First-principles data

RbKNaSb (F-43m)
functional: LDA
volume: 31 Å³/atom

La2Ni3Ge (P-6m2, hexagonal)
functional: MACE-MPA-0 (machine-learned potential)
volume: 20 Å³/atom

SnSSe (I41md), +1.5% uniaxial strain along [110]
functional: PET-MAD-S 1.6 (machine-learned potential)
volume: 25 Å³/atom

KGeP (P63mc, hexagonal)
functional: PET-OMAD-S (machine-learned potential)
volume: 25 Å³/atom

ScMoV4 (F-43m)
functional: r²SCAN
volume: 15 Å³/atom

Tl3VO4 (Imm2, orthorhombic), -1.5% uniaxial strain along [100]
functional: MACE-MPA-0 (machine-learned potential)
volume: 22 Å³/atom

ordered Ta0.5Nb0.5W (Fm-3m, cubic)
functional: r²SCAN
volume: 17 Å³/atom

LiAuMoSe4 (I-4)
functional: PBEsol
volume: 26 Å³/atom